First-principles data

Calculations on a-HfO₂ covered by Pt₃Ni with r²SCAN (remark: a learned potential made the glass) yield a Φ_m of the separated electrode of 5.161 eV and an unrelaxed W_ad of 1.849 J m⁻².
Calculations on crystalline V on amorphous HfSiO4 with 7 O/nm² between them with r²SCAN (remark: a learned potential made the glass) yield a Φ_m of the separated electrode of 4.723 eV and an unrelaxed W_ad of 1.491 J m⁻².
With r²SCAN, we obtain for a-HfO₂ covered by crystalline VWN₂, interfacial oxygen 2 nm⁻² (remark: a learned potential made the glass) a Φ_m of the separated electrode of 4.893 eV and an unrelaxed W_ad of 3.112 J m⁻².
With r²SCAN, we obtain for a-ZrO₂ covered by W₃Ru (remark: a learned potential made the glass) a Φ_m of the separated electrode of 4.330 eV and an unrelaxed W_ad of 2.916 J m⁻².
With r²SCAN, we obtain for a-Al₂O₃ covered by crystalline Ta₃Re (remark: a learned potential made the glass) a Φ_m of the separated electrode of 4.721 eV and an unrelaxed W_ad of 3.460 J m⁻².
Calculations on a-Al₂O₃ covered by crystalline Pd₃Re, interfacial oxygen 2 nm⁻² with r²SCAN (remark: a learned potential made the glass) yield a Φ_m of the separated electrode of 5.538 eV and an unrelaxed W_ad of 1.722 J m⁻².
With r²SCAN, we obtain for a-HfO₂ covered by largely disordered BeTa, interfacial oxygen 2 nm⁻² (remark: a learned potential made the glass) a Φ_m of the separated electrode of 4.232 eV and an unrelaxed W_ad of 3.512 J m⁻².
Calculations on a-ZrO₂ covered by crystalline Ru₃Ta, interfacial oxygen 2 nm⁻² with r²SCAN (remark: a learned potential made the glass) yield a Φ_m of the separated electrode of 4.995 eV and an unrelaxed W_ad of 2.729 J m⁻².
With r²SCAN, we obtain for crystalline VC on amorphous ZrO2 with 7 O/nm² between them (remark: a learned potential made the glass) a Φ_m of the separated electrode of 5.865 eV.
With r²SCAN, we obtain for a-ZrO₂ covered by largely disordered BePt, interfacial oxygen 7 nm⁻² (remark: a learned potential made the glass) a Φ_m of the separated electrode of 5.272 eV.
With r²SCAN, we obtain for a-ZrO₂ covered by crystalline NbTiC₂, interfacial oxygen 7 nm⁻² (remark: a learned potential made the glass) a Φ_m of the separated electrode of 5.299 eV.
With r²SCAN, we obtain for a-Al₂O₃ covered by Ca₃Ti (remark: a learned potential made the glass) a Φ_m of the separated electrode of 2.784 eV.